According to DFT-r2SCAN, InGa₄As₃Sb₂ [Cm] (remark: doubtful: it includes the strain energy of another functional's geometry) has a formation energy per atom of -0.33 eV per atom. At the DFT-PBE level, the lithium indium gallium oxide Li₂InGaO₄ [P2/m] shows a formation energy per atom of -1.77 eV per atom. According to PBE+U, Gd2AlGe6 [C2/m] has a formation energy per atom of -0.40 eV per atom. According to DFT-PBE, intermetallic Pd₄Cu₅Sn₃ [P3m1] has a formation energy per atom of -0.23 eV per atom. Experiment gives SrTiO3 (cubic, Pm-3m) a formation enthalpy of -1684 kJ/mol. According to MACE-MPA-0 (machine-learned potential), the strontium titanium oxide SrTiO₃ [P6₃/mmc] has a formation energy per atom of -3.25 eV per atom. At the rev-vdW-DF2 level, the tin tungsten sulfide SnWS₄ [P2/m] shows a formation energy per atom of -0.54 eV per atom. At the revPBE level, Sn₂GePb [I2₁2₁2₁] shows a formation energy per atom of 0.12 eV per atom. At the DFT-r2SCAN level, the tantalum telluride TaTe₄ [P4/mcc] (remark: doubtful: it includes the strain energy of another functional's geometry) shows a formation energy per atom of -0.28 eV per atom. According to DFT-PBEsol, intermetallic YAu₂Tl [Fm3̄m] has a formation energy per atom of -0.58 eV per atom. According to DFT-PBE, the scandium cobalt iron oxide Sc₂CoFeO₆ [R3] has a formation energy per atom of -2.24 eV per atom. According to MACE-MPA-0 (machine-learned potential), Al₃NPAs [P3m1] has a formation energy per atom of -0.56 eV per atom. According to PBE+D3(BJ), ReSSe [P6̄m2] has a formation energy per atom of -0.25 eV per atom.